{"formula": "CoxFe1−xAl (x = 0.733)", "sg": "Pm-3m, #221", "case": "random solid solution", "xc": "r2SCAN meta-GGA", "formation enthalpy [eV/atom]": -0.44}